First-principles data

When Co₇Hf₂ in Fmmm is calculated with r²SCAN, the closest Co–Co contact distance is 2.27 angstrom and the shortest Hf–Co bond length is 2.68 angstrom.

When chromium(III) borate in R3̄c is calculated with HSE, the computed direct gap Eg^dir is 4.30 eV.

We ran r²SCAN on Ag₂SeF₆ in C2/m and found that its volumetric mass density is 5.17 g/cm³.

We ran r²SCAN+rVV10 shifted to the HSE06 gap on C13H8Br3NO in P-1 and found that its real part of the refractive index at 589 nm with the electric field 35° off the a axis is 1.63, its refractive index at 589 nm for light polarized at 29° to b is 2.06 and its refractive index (589 nm, 33° from c) is 2.62.

When PZT 50/50 in P4mm is calculated with r²SCAN, the single-crystal elastic constant C11 is 253 GPa, the single-crystal elastic constant C12 is 75.2 GPa, the single-crystal elastic constant C13 is 82.0 GPa, the single-crystal elastic constant C33 is 97.6 GPa, the single-crystal elastic constant C44 is 35.0 GPa and the single-crystal elastic constant C66 is 73.7 GPa.

We ran r²SCAN on CrFe4Ir in F-43m and found that its colour parameter L* is 79, its colour parameter a* is 4, its color parameter b* is -3 and its C* value in CIELAB color space is 5.

When MnAg₆Cl₁₂ in R3̄ is calculated with r²SCAN+U+rVV10, the resistivity × MFP, worst axis is 122 ×10⁻¹⁶ Ω m² and the transport spin polarization is 88 %.

When RhRaLiF₆ in P312 is calculated with r²SCAN, the average volume per atom is 15.9 A^3/atom.